DFT results

inverse Heusler Mn2NiGa (F-43m) | r2SCAN | reflectance (λ = 450 nm) 45 % | reflectance (λ = 550 nm) 41 % | reflectance (λ = 633 nm) 44 % | reflectance (λ = 650 nm) 43 %
Cu3Ag2Au2 (C2/m) | r2SCAN | reflectance (λ = 450 nm) 53 % | reflectance (λ = 550 nm) 66 % | reflectance (λ = 633 nm) 78 % | reflectance (λ = 650 nm) 81 %
TiFe3 (Cmcm) | r2SCAN | reflectance (λ = 450 nm) 52 % | reflectance (λ = 550 nm) 52 % | reflectance (λ = 633 nm) 54 % | reflectance (λ = 650 nm) 54 %
SrMg3Si3 (Cmcm) | r2SCAN | reflectance (λ = 450 nm) 54 % | reflectance (λ = 550 nm) 42 % | reflectance (λ = 633 nm) 41 % | reflectance (λ = 650 nm) 41 %